Calculated properties

* cristobalite-like GeSe2 in I-42d, Ru on Ge's site: HSE06 r_min(Ru–Se), charge state q = +1 2.29 Å, Δr(Ru) from the lattice site, q = +1 0.01 Å, r_min(Ru–Se), charge state q = 0 2.31 Å, Δr(Ru) from the lattice site, q = 0 0.01 Å, r_min(Ru–Se), charge state q = -1 2.34 Å, Δr(Ru) from the lattice site, q = -1 0.25 Å
* tetragonal MgZnSe2 in P-4m2, ruthenium incorporated on the magnesium sublattice, ordered alloy: HSE06 r_min(Ru–Se), charge state q = +2 2.36 Å, Δr(Ru) from the lattice site, q = +2 0.01 Å, r_min(Ru–Se), charge state q = +1 2.41 Å, Δr(Ru) from the lattice site, q = +1 0.04 Å, r_min(Ru–Se), charge state q = 0 2.53 Å, Δr(Ru) from the lattice site, q = 0 0.00 Å